## SiO2 (amorphous, dried, strained and exposed Si, free OH: 1.4/nm²), C atom (in C4H10O3P; bonded to 2 H and 2 C; C-C 1.52 to 1.53 Å) of reacted BuPO3H2 (split into C4H10O3P (on Si) and H (on O)), coverage 0.69 × 10¹⁴ cm⁻²
PBEsol ΔSCF on r²SCAN+rVV10 geometries results
remark: not checked against measurements; one small patch, and a learned potential made the glass; the surface is metastable, as it has a lower form; other products may be lower
core-level C 1s binding-energy shift (relative to C bonded to 2 H and 2 C in gaseous BuPO3H2, 1.52 and 1.53 Å from its heavy neighbours): 0.06 eV